Calculated properties

Within optB88-vdW//r2SCAN+rVV10, the reaction HfCp(OMe)3 → C8H13HfO3* + H* (by C-H scission; HfCp(OMe)3 = (cyclopentadienyl)trimethoxohafnium) at a full inhibitor layer of butanethiol (bound by BuSH → C4H9* + S* + ½ H2; 2.7 per nm²) on bare (110) face of tungsten (1.48 nm² cell) (remark: not checked against measurements) is found to have a transition-state energy referenced to the reactants at infinite separation of 0.13 eV, an activation barrier from the adsorbed state of 1.19 eV, a transition-state energy difference between the inhibited and uninhibited surfaces (inhibited − uninhibited, each at its best site) of 2.56 eV and an E(adsorbed products) − E(separated reactants) of -1.03 eV.
The reaction O-[C3H9Si]* + CoCp2 → O-Co(C5H5)* + [C3H9Si]C5H5 (CoCp2 = bis(cyclopentadienyl)cobalt) at a full inhibitor layer of (dimethylamino)trimethylsilane (bound by SiMe3(NMe2) + H* → SiC3H9* + C2H7N; 0.7 per nm²) on methylated amorphous SiO2 as a model for SiOCH, with 2.8 Si–CH3 nm⁻² and 1.4 OH nm⁻² (1.45 nm² cell, gas at 10 Pa) was studied in transition-state theory on r2SCAN+rVV10 (remark: not checked against measurements; a higher saddle may lie on the way; from a constrained structure, not a true saddle; one patch of a glass that a learned potential made; the slab may have a lower form; with estimated vibrations), where its log10 of the pre-exponential factor for the reaction from the adsorbed state in s⁻¹ at 250 °C equals 12.1 and its log10 of the forward rate constant from the adsorbed state (s⁻¹) at 250 °C equals -15.4.
Within scalar-relativistic MP2, an isolated system of one neutral palladium atom and one neutral barium atom (lowest electronic state found, head-on collision, by centre-of-mass energy) (remark: not checked against measurements) is found to have a turning-point distance for a collision energy of 1 eV of 1.877 Å, a turning-point distance for a collision energy of 3 eV of 1.806 Å, a turning-point distance for a collision energy of 10 eV of 1.657 Å, a turning-point distance for a collision energy of 30 eV of 1.462 Å, a turning-point distance for a collision energy of 100 eV of 1.212 Å and a turning-point distance for a collision energy of 300 eV of 0.981 Å.
a Si vacancy near the interface of pseudomorphic Si0.5Ge0.5 on Si(001) (2.0 Å into the Si from interface 1, at a site bonded to 4 Si) was studied in HSE (remark: one site in one model; one charge is only metastable; a nearby site is lower; a lower state of another sort isn't counted; this method missed its lab check), where its thermodynamic transition level ε(+1/0) relative to the Si valence band maximum equals 0.22 eV and its depth of the (+1/0) transition level below the Si conduction band edge equals 0.91 eV.
Within ωB97M(2)//PBE0-D3(BJ), the gas-phase reaction CH2CHNCH2 → CH2NH + C2H2 (remark: not checked against measurements) is found to have an enthalpy of reaction at 298 K of 151.7 kJ/mol.
a freestanding (110)-oriented monoclinic HfO2 (P21/c) thin film with a thickness of 8 cation layers (with 3 × (O replaced by NH) on each face per 38 Å² cell) was studied in r2SCAN on r2SCAN+rVV10 geometries (remark: not checked against measurements; sensitive to the arrangement of H), where its abs(E_vac(top face) − E_vac(bottom face)) equals 0.01 eV.
Within r2SCAN+rVV10, the reaction Cl* + H* → HCl(g) (recombinative desorption) with one atom from each of two neighbouring top atoms that aren't dimerised (SiH-Cl and SiH-H) on otherwise H-covered Si(001)-2×1 under −3.0% in-plane strain (2.22 nm² cell) is found to have a d(Cl–H) at the TS (bond formed) of 1.96 Å, a TS bond length of the Si–H bond that is cleaved of 1.70 Å, a TS bond length of the Si–Cl bond that is cleaved of 3.17 Å and a minimum possible magnitude of the imaginary frequency at the saddle point of 552 cm⁻¹.
Within r2SCAN with half a core hole, an O atom (neighbours Zn at 1.97 Å (which has 4 O), Zn at 1.97 Å (4 O), In at 2.09 Å (5 O), In at 2.15 Å (5 O)) in amorphous 5:1:6 indium-gallium-zinc oxide (defect-free, quenched sample 2, 1 eV broadening, energy scale calibrated to ZnO's measured peak) (remark: such values missed their lab check; a learned potential made the glass) is found to have an onset energy of the oxygen K-edge NEXAFS spectrum at the 0.25 Mb level of 532.10 eV, a center of gravity of the O K-edge absorption from 528 to 548 eV of 538.61 eV, a location of the 1st of 3 maxima in the O K-edge absorption cross-section of 535.8 eV, a position of the 2nd of 3 oxygen K-edge absorption peaks of 537.7 eV and an O K-edge absorption peak energy (3rd of 3 peaks) of 546.4 eV.
the reaction Co(CO)3(NO)(g) + 3 SiH3Cl(g) → CoSi2(s) + SiHCl3(g) + 3 CO(g) + 4 H2(g) + NO(g) was studied in ωB97M-V with measured sublimation enthalpies and rev-vdW-DF2's formation energy of the solid (remark: this method missed its lab check), where its ΔH_298K for the reaction equals -1.37 eV.
Within a mean-field microkinetic model on r2SCAN+rVV10//rev-vdW-DF2 (worse than guessing on published processes), the thermal ALD cycle MoO2F2 / purge / SiH(CH3)3 / purge for Mo on Mo(110) (doses: 10 Pa for 2 s then 100 Pa for 10 s, with 5 s purges) (remark: this model missed its lab check; some by-products' volatility is assumed; saturation is unsure, as dense layers rebuild the surface; no growth of Mo, with solid C favoured; that may be false, as this functional puts deposition too far uphill; not yet steady) is found to have a net number of Mo atoms deposited per unit area per cycle at 100 °C of 0.0074 atoms/nm².
An In atom (bonded to 6 O; 3.05 Å from the defect) at interstitial H (charge +1; as a hydroxyl; nearest metals Zn at 2.4 Å, In at 2.7 Å, In at 2.9 Å, In at 2.9 Å and In at 2.9 Å) in amorphous 5:1:3 indium-gallium-zinc oxide was studied in LAK on r2SCAN geometries (remark: such values missed their lab check, which had only other elements; a learned potential made the glass; includes a lasting rearrangement of the glass), where its ¹¹⁵In nuclear quadrupole coupling constant (C_Q) equals -209 MHz.
Within r2SCAN+rVV10, Ru(EtCp)2 adsorbed on bare Ru(0001) (coverage 0.99 per nm², intact) (remark: at best metastable, as a reacted form is lower in r2SCAN+rVV10) is found to have a slab deformation energy of 0.08 eV, a ΔE_def of the adsorbate of 0.58 eV, an interaction energy between the deformed adsorbate and the deformed surface of -2.32 eV and an adsorption energy contribution from nonlocal vdW correlation of -1.06 eV.
Within rev-vdW-DF2, the surface reaction CCHCH2CCCH2CH2CO* + O* ⟶ CCHCHCCCH2CH2CO* + OH* on the Ir(211) slab is found to have a C-H bond length in the transition state (breaking bond) of 1.41 Å, a transition-state H–O distance for the bond being formed of 1.26 Å, a magnitude of the TS imaginary frequency with the slab atoms held fixed of 1549 cm⁻¹, a Q_ads^TS (Bader, net) of -1.40 e and a zero-point energy correction to the forward activation energy of -0.14 eV.
the complex stacking fault on (1 1 1) with displacement vector 1/6[1 1 -2] in L12 Al3Sc was studied in r²SCAN, where its largest interstitial void radius (void center to nearest nucleus) equals 2.05 Å.
Within CCSD(T)//PBE0-D3(BJ), the gas-phase reaction Sn(NHMe)4 → SnH(NHMe)3 + HN=CH2 (remark: not checked against measurements) is found to have a one-step activation enthalpy at 298 K of 234.0 kJ/mol.
Within r2SCAN+rVV10, CHF3 on freestanding 1L-WSe2 (coverage 0.66 per nm², intact) is found to have a slab deformation energy of 0.00 eV, a ΔE_def of the adsorbate of 0.00 eV, an interaction energy between the deformed adsorbate and the deformed surface of -0.19 eV, an adsorption energy contribution from nonlocal vdW correlation of -0.14 eV, a change in zero-point energy upon adsorption of 0.01 eV and a highest harmonic vibrational frequency of the adsorbate of 3093 cm⁻¹.
Within ωB97M-V//PBE0-D3(BJ), the gas-phase reaction Hf(SiMe3)(OMe)3 → Hf(OMe)3 + SiMe3 (remark: not checked against measurements) is found to have a bond strength as the dissociation enthalpy at T = 298 K of 270.6 kJ/mol, a Gibbs free energy of reaction at 298 K and 1 bar of 211 kJ/mol, a Gibbs free energy of reaction at 500 K and 1 bar of 167 kJ/mol and a Gibbs free energy of reaction at 700 K and 1 bar of 124 kJ/mol.
Within B3LYP-D4/C-PCM, the first TS in the aqueous-phase, H2SO4-promoted hydrolysis of the Si-O bond of SiO2 modeled as the cluster SiF3-OSiH3 (3 further explicit waters, etchant at 1 mol/L, its parts already together, associative path; at this point: Si-O forms) is found to have an internuclear distance of the scissile Si–O bond to the leaving group of 1.588 Å, a magnitude of the imaginary frequency ν‡ of 102 cm⁻¹, an incipient Si–O bond length of 2.257 Å and an attack angle relative to the bond to the leaving group of 83 deg.
the surface reaction (CH3)3CNH2(ads) → CH3C(CH2)(CH3)NH2(ads) + H(ads) on the Mo/N-terminated (001) plane of β-Mo2N was studied in r2SCAN+rVV10//rev-vdW-DF2 (remark: not checked against measurements), where its surface reaction energy ΔE, each adsorbate in its own cell equals -0.24 eV.
The Si_Ga-Al_Ga complex in InGaZnO4 (P2/m, #10) (Ga and Zn ordered in rows, charge +1, C1 but nearly Cs symmetry, local vibrational mode: the 2nd highest of 6) was studied in RPBE at r2SCAN's lattice (remark: its lab check passed, but had no case like this), where its harmonic frequency equals 847 cm⁻¹.
the transfer of an hfac ligand from adsorbed RhO(hfac) to the Rh(111) surface to leave adsorbed RhO (hfac: hexafluoroacetylacetonate) was studied in optB88-vdW//rev-vdW-DF2 (remark: the same calculation in rev-vdW-DF2 missed its lab check), where its activation barrier relative to the adsorbed reactant equals 0.77 eV.
Rh substituting for Zr in amorphous Zr41Si11N48 (mean over sites) was studied in PBEsol on r2SCAN geometries (remark: not checked against measurements; a learned potential made the glass; some hops don't start from their lowest state; sites were chosen for an easy hop of the host's atom), where its energy barrier for hopping into an adjacent Zr vacancy equals 1.24 eV.
Within harmonic transition-state theory on RPBE//rev-vdW-DF2, Pt(CH2)(CH3)* → Pt(CH3)* + CH2* on Si-terminated PtSi(011) (b < a < c) is found to have a log10(k1/s⁻¹), forward step, T = 200 °C of 8.4, a log10(k1/s⁻¹), forward step, T = 300 °C of 9.2, a log10(k1/s⁻¹), forward step, T = 400 °C of 9.7 and a base-10 logarithm of the per-site reverse rate constant in s⁻¹ at 300 °C and unit coverages of 9.1.
S on the Ni site at the coincidence interface between NiAl(110) and Si-terminated 3C-SiC(111) (one solute atom per 1.16 nm², matched at 10:14 surface cells, rotated by 10.9°, SiC strained by 1.4% and -0.6%) was studied in GGA-PBEsol (remark: the same calculation in r2SCAN missed its lab check; an idealized interface, with no sites tried inside the SiC; includes a transfer of charge that parted faces wouldn't have), where its Rice-Wang embrittlement energy per solute atom, signed negative for embrittlers and positive for cohesion enhancers, solute ending up on the SiC fracture surface equals -1.94 eV.